DFT results

Q: What does scalar-relativistic ωB97M-V give for an isolated pair of neutral Ne and Os atoms (lowest electronic state found, classical scattering by the repulsive part of the potential, by centre-of-mass energy) (remark: not checked against measurements)?
A: The momentum-transfer cross section (at 100 eV) is 3.34 Å², the momentum-transfer cross section (at 300 eV) is 2.00 Å², the momentum-transfer cross section (at 1000 eV) is 1.05 Å² and the momentum-transfer cross section (at 3000 eV) is 0.526 Å².

Q: What does scalar-relativistic LDA give for a two-atom system of uncharged Ir and Hg in free space (lowest electronic state found, classical scattering, repulsive part of the potential, vs. center-of-mass energy) (remark: not checked against measurements)?
A: The momentum-transfer cross section (at 100 eV) is 5.79 Å², the momentum-transfer cross section (at 300 eV) is 3.86 Å², the momentum-transfer cross section (at 1000 eV) is 2.30 Å² and the momentum-transfer cross section (at 3000 eV) is 1.35 Å².

Task: estimate the scalar-relativistic LDA result for a two-atom system of uncharged V and Fe in free space (lowest electronic state found, classical scattering, repulsive part of the potential, vs. center-of-mass energy) (remark: not checked against measurements).
Answer: momentum-transfer cross section (at 100 eV) 2.74 Å², momentum-transfer cross section (at 300 eV) 1.75 Å², momentum-transfer cross section (at 1000 eV) 0.987 Å² and momentum-transfer cross section (at 3000 eV) 0.508 Å²

Task: estimate the scalar-relativistic LDA result for an isolated pair of neutral B and Ni atoms (lowest electronic state found, classical scattering by the repulsive part of the potential, by centre-of-mass energy) (remark: not checked against measurements).
Answer: momentum-transfer cross section (at 100 eV) 1.69 Å², momentum-transfer cross section (at 300 eV) 0.985 Å², momentum-transfer cross section (at 1000 eV) 0.443 Å² and momentum-transfer cross section (at 3000 eV) 0.180 Å²

Task: estimate the scalar-relativistic ωB97M-V result for a two-atom system of uncharged C and Pd in free space (lowest electronic state found, classical scattering, repulsive part of the potential, vs. center-of-mass energy) (remark: not checked against measurements).
Answer: momentum-transfer cross section (at 100 eV) 2.33 Å², momentum-transfer cross section (at 300 eV) 1.44 Å², momentum-transfer cross section (at 1000 eV) 0.707 Å² and momentum-transfer cross section (at 3000 eV) 0.310 Å²

Q: What does scalar-relativistic Hartree-Fock give for a two-atom system of uncharged Mn and Cd in free space (lowest electronic state found, classical scattering, repulsive part of the potential, vs. center-of-mass energy) (remark: not checked against measurements)?
A: The momentum-transfer cross section (at 100 eV) is 4.50 Å², the momentum-transfer cross section (at 300 eV) is 2.65 Å², the momentum-transfer cross section (at 1000 eV) is 1.41 Å² and the momentum-transfer cross section (at 3000 eV) is 0.754 Å².

Task: estimate the scalar-relativistic Hartree-Fock result for an isolated pair of neutral Sn and Xe atoms (lowest electronic state found, classical scattering by the repulsive part of the potential, by centre-of-mass energy) (remark: not checked against measurements).
Answer: momentum-transfer cross section (at 100 eV) 6.15 Å², momentum-transfer cross section (at 300 eV) 3.82 Å², momentum-transfer cross section (at 1000 eV) 2.16 Å² and momentum-transfer cross section (at 3000 eV) 1.14 Å²

Q: What does scalar-relativistic MP2 give for a system of two uncharged As atoms in free space (lowest electronic state found, classical scattering, repulsive part of the potential, vs. center-of-mass energy) (remark: not checked against measurements)?
A: The momentum-transfer cross section (at 100 eV) is 3.90 Å² and the momentum-transfer cross section (at 300 eV) is 2.43 Å².